Simulation summary

At the LDA on r2SCAN+rVV10 geometries level, F in place of O at the 180° domain wall on (100) in polar orthorhombic (Pca21) Hf0.5Zr0.5O2 (with the tetragonal pattern reversed and the polar layers in register, cations ordered in planes that alternate along c, charge +1, defect at (0.25, 0.75, 0.25) of the non-polar parent's cell, 3-fold O site, one defect per 51 Å² of wall, wall moving with oxygen crossing the cation plane) (remark: not checked against measurements; uncorrected for its images' field, which can attract the wall) shows an easier-direction activation barrier for a domain-wall step across the defect of 0.010 eV, a domain-wall step barrier through the defect, harder direction of 0.297 eV, a largest overall uphill energy for the domain wall to get past the defect, easier of the two directions of 0.411 eV and a ΔE_barrier for the DW to pass the defect, overall, harder direction of 0.427 eV. According to r2SCAN on r2SCAN+rVV10 geometries, Ta in place of Hf paired with N in place of O at the 180° domain wall on (010) in polar orthorhombic (Pca21) HfO2 (with the tetragonal pattern reversed and the polar layers in register, which is locally Pbca, charge 0, defect at (0, 0, 0) and (0.25, -0.25, -0.25) of the non-polar parent's cell, 3-fold O site, one defect per 53 Å² of wall, wall moving with oxygen crossing the cation plane) (remark: not checked against measurements) has an easier-direction activation barrier for a domain-wall step across the defect of 0.902 eV, a domain-wall step barrier through the defect, harder direction of 1.276 eV, a largest overall uphill energy for the domain wall to get past the defect, easier of the two directions of 0.902 eV, a ΔE_barrier for the DW to pass the defect, overall, harder direction of 1.316 eV and a DW migration barrier, defect-free, same wall area of 0.856 eV. At the PBEsol on r2SCAN+rVV10 geometries level, wurtzite AlN with Sc on an Al site and O on an N site, paired, at the 180° domain wall on (101̄0) (the zigzag inversion boundary IDB*, charge +1, defect at (0.333, 0.667, 0) and (0.333, 0.667, -0.5) of the non-polar parent's cell, one defect per 93 Å² of wall, wall moving held flat) (remark: not checked against measurements; uncorrected for its images' field, which can attract the wall) shows an easier-direction activation barrier for a domain-wall step across the defect of 2.961 eV, a domain-wall step barrier through the defect, harder direction of 3.126 eV, a largest overall uphill energy for the domain wall to get past the defect, easier of the two directions of 3.126 eV and a ΔE_barrier for the DW to pass the defect, overall, harder direction of 3.177 eV. At the r2SCAN+rVV10 level, Ti dopant on the Hf site at the 180° (010) domain wall in orthorhombic Pca2_1 HfO₂ (with the tetragonal pattern kept and the polar layers in register, charge 0, defect at (0, 0, 0) of the non-polar parent's cell, one defect per 53 Å² of wall, wall moving with oxygen staying in its cation tetrahedron) (remark: not checked against measurements) shows an easier-direction activation barrier for a domain-wall step across the defect of 0.243 eV, a domain-wall step barrier through the defect, harder direction of 0.361 eV, a largest overall uphill energy for the domain wall to get past the defect, easier of the two directions of 0.530 eV, a ΔE_barrier for the DW to pass the defect, overall, harder direction of 0.531 eV and a DW migration barrier, defect-free, same wall area of 0.264 eV. At the r2SCAN on r2SCAN+rVV10 geometries level, O on the N site at the 180° domain boundary on the (101̄0) plane in wurtzite AlN (the zigzag inversion boundary IDB*, charge +1, one defect per 185 Å² of wall, wall moving held flat) (remark: not checked against measurements; uncorrected for its images' field, which can attract the wall) shows an easier-direction activation barrier for a domain-wall step across the defect of 5.553 eV, a domain-wall step barrier through the defect, harder direction of 5.766 eV, a largest overall uphill energy for the domain wall to get past the defect, easier of the two directions of 6.152 eV and a ΔE_barrier for the DW to pass the defect, overall, harder direction of 6.152 eV. According to r2SCAN on r2SCAN+rVV10 geometries, tungsten on the niobium sublattice at the 180-degree (112̄0) domain wall in R3c-phase LiNbO₃ (the Y wall, charge +1, defect at (0, 0, 0) of the non-polar parent's rhombohedral cell, one defect per 82 Å² of wall) (remark: not checked against measurements; uncorrected for its images' field, which can attract the wall) has an easier-direction activation barrier for a domain-wall step across the defect of 0.225 eV, a domain-wall step barrier through the defect, harder direction of 0.227 eV, a largest overall uphill energy for the domain wall to get past the defect, easier of the two directions of 0.225 eV and a ΔE_barrier for the DW to pass the defect, overall, harder direction of 0.227 eV. According to LDA on r2SCAN+rVV10 geometries, W dopant on the Hf site at the 180° (010) domain wall in orthorhombic Pca2_1 HfO₂ (with the tetragonal pattern kept and the polar layers in register, charge +2, defect at (0, 0, 0) of the non-polar parent's cell, one defect per 53 Å² of wall, wall moving with oxygen staying in its cation tetrahedron) (remark: not checked against measurements; uncorrected for its images' field, which can attract the wall) has an easier-direction activation barrier for a domain-wall step across the defect of 0.464 eV, a domain-wall step barrier through the defect, harder direction of 0.630 eV, a largest overall uphill energy for the domain wall to get past the defect, easier of the two directions of 0.716 eV and a ΔE_barrier for the DW to pass the defect, overall, harder direction of 0.718 eV. According to LDA on r2SCAN+rVV10 geometries, Ta on the Al site at the 180° domain boundary on the (112̄0) plane in wurtzite AlN (the armchair inversion boundary, charge +2, one defect per 107 Å² of wall, wall moving held flat) (remark: not checked against measurements; uncorrected for its images' field, which can attract the wall) has an easier-direction activation barrier for a domain-wall step across the defect of 1.572 eV, a domain-wall step barrier through the defect, harder direction of 1.572 eV, a largest overall uphill energy for the domain wall to get past the defect, easier of the two directions of 1.994 eV and a ΔE_barrier for the DW to pass the defect, overall, harder direction of 1.994 eV. At the r2SCAN on r2SCAN+rVV10 geometries level, niobium on the tantalum sublattice at the 180-degree (112̄0) domain wall in R3c-phase LiTaO₃ (the Y wall, charge 0, defect at (0, 0, 0) of the non-polar parent's rhombohedral cell, one defect per 81 Å² of wall) (remark: not checked against measurements) shows an easier-direction activation barrier for a domain-wall step across the defect of 0.129 eV, a domain-wall step barrier through the defect, harder direction of 0.130 eV, a largest overall uphill energy for the domain wall to get past the defect, easier of the two directions of 0.160 eV, a ΔE_barrier for the DW to pass the defect, overall, harder direction of 0.160 eV and a DW migration barrier, defect-free, same wall area of 0.116 eV. According to PBEsol on r2SCAN+rVV10 geometries, Hf in place of Al at the 180° domain wall on (10-10) in wurtzite AlN (the zigzag inversion boundary IDB*, at +4% biaxial strain across the polar axis, charge +1, one defect per 94 Å² of wall, wall moving held flat) (remark: not checked against measurements; uncorrected for its images' field, which can attract the wall) has an easier-direction activation barrier for a domain-wall step across the defect of 1.520 eV, a domain-wall step barrier through the defect, harder direction of 1.593 eV, a largest overall uphill energy for the domain wall to get past the defect, easier of the two directions of 1.881 eV and a ΔE_barrier for the DW to pass the defect, overall, harder direction of 1.907 eV. At the HSE06 on r2SCAN+rVV10 geometries level, polar orthorhombic Pca2₁ Hf₀.₅Zr₀.₅O₂ with an O vacancy at the 180° domain wall on (010) (with the tetragonal pattern reversed and the polar layers in register, which is locally Pbca, cations ordered in planes that alternate along c, at +1% biaxial strain across the polar axis, charge 0, defect at (0.25, 0.25, 0.25) of the non-polar parent's cell, 4-fold O site, one defect per 53 Å² of wall, wall moving with oxygen crossing the cation plane) (remark: not checked against measurements) shows an easier-direction activation barrier for a domain-wall step across the defect of 0.930 eV, a domain-wall step barrier through the defect, harder direction of 0.939 eV, a largest overall uphill energy for the domain wall to get past the defect, easier of the two directions of 0.930 eV, a ΔE_barrier for the DW to pass the defect, overall, harder direction of 0.939 eV and a DW migration barrier, defect-free, same wall area of 0.897 eV. According to r2SCAN on r2SCAN+rVV10 geometries, N in place of O at the 180° domain wall on (100) in polar orthorhombic (Pca21) ZrO2 (with the tetragonal pattern reversed and the polar layers in register, charge -1, defect at (0.25, 0.25, 0.25) of the non-polar parent's cell, 4-fold O site, one defect per 51 Å² of wall, wall moving with oxygen crossing the cation plane) (remark: not checked against measurements; uncorrected for its images' field, which can attract the wall) has an easier-direction activation barrier for a domain-wall step across the defect of 0.034 eV, a domain-wall step barrier through the defect, harder direction of 0.172 eV, a largest overall uphill energy for the domain wall to get past the defect, easier of the two directions of 0.237 eV and a ΔE_barrier for the DW to pass the defect, overall, harder direction of 0.240 eV. At the r2SCAN on r2SCAN+rVV10 geometries level, Si on the Ga site at the 180° domain boundary on the (213̄0) plane in wurtzite GaN (an IDB* with a kink every 2½ cells, whose step moves those kinks, charge +1, one defect per 87 Å² of wall) (remark: not checked against measurements; uncorrected for its images' field, which can attract the wall) shows an easier-direction activation barrier for a domain-wall step across the defect of 1.679 eV, a domain-wall step barrier through the defect, harder direction of 1.680 eV, a largest overall uphill energy for the domain wall to get past the defect, easier of the two directions of 1.679 eV and a ΔE_barrier for the DW to pass the defect, overall, harder direction of 1.734 eV. According to HSE06 on r2SCAN+rVV10 geometries, Y on the Al site at the 180° domain boundary on the (213̄0) plane in wurtzite AlN (an IDB* with a kink every 2½ cells, whose step moves those kinks, charge 0, one defect per 123 Å² of wall) (remark: not checked against measurements) has an easier-direction activation barrier for a domain-wall step across the defect of 1.171 eV, a domain-wall step barrier through the defect, harder direction of 1.199 eV, a largest overall uphill energy for the domain wall to get past the defect, easier of the two directions of 1.601 eV, a ΔE_barrier for the DW to pass the defect, overall, harder direction of 1.668 eV and a DW migration barrier, defect-free, same wall area of 1.497 eV. At the LDA on r2SCAN+rVV10 geometries level, a vacancy of N at the 180° domain wall on (21-30) in wurtzite AlN (an IDB* with a kink every 2½ cells, whose step moves those kinks, charge +1, one defect per 82 Å² of wall) (remark: not checked against measurements; uncorrected for its images' field, which can attract the wall) shows an easier-direction activation barrier for a domain-wall step across the defect of 0.558 eV, a domain-wall step barrier through the defect, harder direction of 0.559 eV, a largest overall uphill energy for the domain wall to get past the defect, easier of the two directions of 1.196 eV and a ΔE_barrier for the DW to pass the defect, overall, harder direction of 1.221 eV. According to PBEsol on r2SCAN+rVV10 geometries, a vacant O site at the (101̄0)-oriented 180° domain wall in w-ZnO (the zigzag inversion boundary IDB*, charge +2, one defect per 101 Å² of wall, wall moving held flat) (remark: not checked against measurements; uncorrected for its images' field, which can attract the wall) has an easier-direction activation barrier for a domain-wall step across the defect of 0.836 eV, a domain-wall step barrier through the defect, harder direction of 1.295 eV, a largest overall uphill energy for the domain wall to get past the defect, easier of the two directions of 1.719 eV and a ΔE_barrier for the DW to pass the defect, overall, harder direction of 1.803 eV.